Compound, Symmetry, System, Functional, Remark, Result
Hf6Te7Se5, Pm, -, GAM, -, "near-Fermi-level density of states (DOS, window half-width ≈ 0.4 eV) 0.202 states/eV per atom"
Pt4S6SeTe, "P3m1, No. 156", "neutral S-site vacancy (V(S)) (site 2 of 6), 36-atom host supercell", rev-vdW-DF2, -, "near-Fermi-level density of states (DOS, window half-width ≈ 0.4 eV) 0.276 states/eV per atom"
CrNbCN, "R3m, No. 160", "substitutional Sn impurity at the Nb site (Sn(Nb)), site fraction 1/7", DFT-r2SCAN, -, substitution energy 5.0 eV
Rh2Pt, "P-3m1, No. 164", "(0001)-oriented surface, 6.6 Å thick", HSE03+SOC, -, WF 5.1 eV
Ca5PdAg4, "P4/mmm, No. 123", -, DFT-PBEsol, -, enthalpy of formation -0.4 eV per atom
CaAuCuGe2, "I-4m2, No. 119", "(100)-oriented surface, 6.3 Å thick", DFT-r2SCAN, -, avg. NN distance rNN 2.595 Å; film thickness measured between the outermost atomic centers 4.905 Å; minimum distance between any two atoms 2.428 Å
V2MnGeN, "I4/mcm, No. 140", -, DFT-PBEsol, -, average volume per atom 11 Å³/atom
ZnInPS, R3m, "(11-20) surface, 4.0 Å film", DFT-PBEsol, -, calculated energy band gap 2.2 eV
Ta2Ru5Co, "P4/mmm, No. 123", -, DFT-PBEsol, -, enthalpy of formation -0.2 eV per atom
BaSrSi, "Pnma, No. 62", -, AM05, "doubtful: the k-points may have missed a band edge, or a crossing of bands", calculated energy separation between the highest filled and lowest empty states 0.058 eV
SrCaGa4O8, Imm2, "neutral Sr interstitial, 28-atom cell, from the pure elements", DFT-PBEsol, -, formation enthalpy -0.8 eV
Co4Pt3Ni, "Immm, No. 71", "(010)-oriented surface, 3.7 Å thick", HISS, -, calculated energy band gap 0.0 eV
KO3Br, "R3m, No. 160", "(11-20)-oriented surface, 11.9 Å thick", MS2, -, EA 2.3 eV
Ti6Rh7Al16, "Fm-3m, No. 225", "neutral Al on the Rh site (Al(Rh)) (site 1 of 2), 29-atom cell, μi = μi(pure element)", DFT (LDA), doubtful: it includes the strain energy of another functional's geometry, formation enthalpy 2.8 eV
Pb4CdS5, "I4, No. 79", "(110)-oriented surface, 12.9 Å thick", HISS, -, ionisation energy 5.1 eV
FePd2Cu, "I4/mmm, No. 139", "(100)-oriented surface, 9.7 Å thick", DFT-PBEsol, -, "near-Fermi-level density of states (DOS, window half-width ≈ 0.2 eV) 0.752 states/eV per atom; near-EF spin polarization -65.64 %; highest spin magnetic moment among all atomic sites 3.333 Bohr magnetons"
Co3Sn7, "Im-3m, No. 229", "substitutional Ga impurity at the Sn site (Ga(Sn)) (7-fold site), site fraction 1/28", DFT-r2SCAN, -, "lattice constant a 9.134 Å; doped-site bond distance d_avg, averaged over the 7 nearest neighbours 2.744 Å; relative change in volume per atom -1.070 %"
BaZn2Sb2, "I4/mmm, No. 139", "substitutional Si impurity at the Sb site (Si(Sb)), site fraction 1/10", DFT-r2SCAN, -, "lattice constant a 4.358 Å; c 14.26 Å; doped-site bond distance d_avg, averaged over the 4 nearest neighbours 2.487 Å; relative change in volume per atom -2.248 %"
V7W6, "R-3m, No. 166", -, SG4, -, "near-Fermi-level density of states (DOS, window half-width ≈ 0.4 eV) 0.863 states/eV per atom"
MoAl12, "Im-3, No. 204", "substitutional Co impurity at the Al site (Co(Al)), 8.33% Co doping", DFT-PBEsol, -, "near-Fermi-level density of states (DOS, window half-width ≈ 0.4 eV) 0.486 states/eV per atom"
MnCoPt2Ni2, "P2/m, No. 10", "(001)-oriented surface, 12.7 Å thick", DFT (LDA), -, net magnetic moment μ 1.2 μB/atom
Sr2NH, R-3m, -, PBEsol+D3, -, enthalpy of formation -1.0 eV per atom
Hf2ZrTaFe8, P3m1, "Y substituting for Hf (next to 12 Fe, 3 Hf and 1 Ta), 25% Y", rVV10, -, "near-Fermi-level density of states (DOS, window half-width ≈ 0.4 eV) 1.027 states/eV per atom; near-EF spin polarization -9.40 %; total spin moment per cell 24.17 Bohr magnetons; highest spin magnetic moment among all atomic sites 1.877 Bohr magnetons"
V3O7, Pmmn, "Cl substituting for O (site 1 of 3), 1 in 28", r2SCAN+D3(BJ), -, substitution energy 1.3 eV